Calculated properties

Formula, Case, Functional, Remark, Result
rock-salt GaN co-doped with 16.7 at.% Li and 16.7 at.% Ta (cation basis), "0 GPa, Ga₃₂Li₈Ta₈N₄₈ quasirandom supercell, single configuration", DFT (r2SCAN), the same calculation in r2SCAN+rVV10 missed its lab check, energy relative to the wurtzite phase 313.7 meV per formula unit
Hf_Si defect near the orthorhombic Hf₀.₅Zr₀.₅O₂(100)/amorphous SiO₂ interface, "distance to interface 2 = 1.0 Å, in a-SiO₂, O coordination number 5", hybrid DFT (HSE06), one site in one model; involves a charge at which the stack's own anions bond to each other; this method missed its lab check, effective Hubbard correlation energy U of the defect at charge +1 -0.85 eV
unpassivated Ge(111)-2×2 surface with germanium adatoms, "reaction B(CH3)3(g) → B(CH3)2* + CH3* (dissociative adsorption; B(CH3)2 goes to the Ge rest atom and CH3 to the Ge adatom) at an adatom and the nearest rest atom (bare Ge and bare Ge), 1.66 nm² surface cell", transition-state theory on rev-vdW-DF2//r²SCAN+rVV10, r2SCAN+rVV10 missed its lab check on barriers, "log k (base 10, s⁻¹) referenced to the adsorbed state, T = 300 °C 3.3; log k (base 10, s⁻¹) referenced to the adsorbed state, T = 400 °C 4.7; log k (base 10, s⁻¹) referenced to the adsorbed state, T = 500 °C 5.8"
reaction of AlH(CH₃)I with HI to form AlHI₂ and CH₄ in the gas phase, -, ωB97M-V//ωB97X-D3(BJ), -, Eckart tunneling coefficient of the highest-lying transition state at 100 °C 1.4; Eckart tunneling coefficient of the highest-lying transition state at 200 °C 1.3; Eckart tunneling coefficient of the highest-lying transition state at 300 °C 1.2; Eckart tunneling coefficient of the highest-lying transition state at 400 °C 1.1
tetragonal (P42/nmc) Hf0.5Zr0.5O2 with La on 9.38% of the cation sites and V on 9.38% of the cation sites, "stress-free, one quasi-random Hf13Zr13La3V3O64 cell", DFT-PBEsol, "not checked against measurements; the tetragonal cell is distorted, and is tetragonal only on average", calculated band-gap energy (counting any defect levels) 2.27 eV
"B hopping along the Rh/TiN coincidence interface (Rh(111) ∥ TiN(111), Ti-terminated)", "16:13 coincidence cell, rotation angle 13.9°, TiN strained by -0.4% and -0.4%", DFT (r2SCAN), this method missed its lab check; an idealized interface, "activation enthalpy of diffusion in the [-101] direction, including any defect formation enthalpy 1.93 eV; activation enthalpy of diffusion in the [1-21] direction, including any defect formation enthalpy 1.93 eV; minimum activation energy over directions, referenced to bulk diffusion -0.24 eV; E_a,gb(min) − E_a,bulk + ΔE_seg -0.51 eV"
rock-salt magnesium oxide, "point defect Pt_Mg, charge +1, spin 1/2, about D4h symmetry, nucleus: Pt with 6 O at 2.06 to 2.26 Å, part of the defect and with the most spin", hybrid DFT (HSE06), "transition-metal guests' couplings missed their lab check; the orbital term is left out, and may be large", ¹⁹⁵Pt dipolar hyperfine constant A_dip (A_∥ = A_iso + 2A_dip) 241 MHz
(110) surface of MgF₂, "reaction Mg* + CH3CN(g) → Mg(CH3CN)* at a top Mg atom (originally bonded to 5 F), 1.58 nm² surface cell", ωB97M-V//r²SCAN+rVV10, not checked against measurements, reaction energy of ligand uptake -1.22 eV